Calculated properties

gaseous ZnCl(NC4H8), name: chloro(pyrrolidino)zinc / G0W0@ωB97X-D3(BJ)//ωB97X-D3(BJ) (remark: not checked against measurements) / EB of occupied level 2 (numbered from the HOMO, degenerate levels grouped): 11.5 eV / EB of occupied level 3 (numbered from the HOMO, degenerate levels grouped): 11.5 eV / EB of occupied level 4 (numbered from the HOMO, degenerate levels grouped): 11.8 eV / EB of occupied level 5 (numbered from the HOMO, degenerate levels grouped): 12.3 eV / EB of occupied level 6 (numbered from the HOMO, degenerate levels grouped): 13.0 eV / EB of occupied level 7 (numbered from the HOMO, degenerate levels grouped): 13.2 eV
gaseous ZnClI, name: chloroiodozinc / G0W0@ωB97X-D3(BJ)//ωB97X-D3(BJ) (remark: not checked against measurements) / EB of occupied level 2 (numbered from the HOMO, degenerate levels grouped): 11.9 eV / EB of occupied level 3 (numbered from the HOMO, degenerate levels grouped): 11.9 eV / EB of occupied level 4 (numbered from the HOMO, degenerate levels grouped): 13.5 eV / EB of occupied level 5 (numbered from the HOMO, degenerate levels grouped): 18.5 eV / EB of occupied level 6 (numbered from the HOMO, degenerate levels grouped): 18.7 eV / EB of occupied level 7 (numbered from the HOMO, degenerate levels grouped): 21.4 eV
gaseous InCpCl2, name: dichloro(cyclopentadienyl)indium / G0W0@ωB97X-D3(BJ)//ωB97X-D3(BJ) (remark: not checked against measurements) / EB of occupied level 2 (numbered from the HOMO, degenerate levels grouped): 11.4 eV / EB of occupied level 3 (numbered from the HOMO, degenerate levels grouped): 11.9 eV / EB of occupied level 4 (numbered from the HOMO, degenerate levels grouped): 12.3 eV / EB of occupied level 5 (numbered from the HOMO, degenerate levels grouped): 13.1 eV / EB of occupied level 6 (numbered from the HOMO, degenerate levels grouped): 13.6 eV / EB of occupied level 7 (numbered from the HOMO, degenerate levels grouped): 14.2 eV
gaseous Ga(EtCp)Me2, name: (ethylcyclopentadienyl)dimethylgallium / G0W0@ωB97X-D3(BJ)//ωB97X-D3(BJ) (remark: not checked against measurements) / EB of occupied level 2 (numbered from the HOMO, degenerate levels grouped): 8.3 eV / EB of occupied level 3 (numbered from the HOMO, degenerate levels grouped): 9.9 eV / EB of occupied level 4 (numbered from the HOMO, degenerate levels grouped): 11.3 eV / EB of occupied level 5 (numbered from the HOMO, degenerate levels grouped): 12.0 eV / EB of occupied level 6 (numbered from the HOMO, degenerate levels grouped): 13.0 eV / EB of occupied level 7 (numbered from the HOMO, degenerate levels grouped): 13.6 eV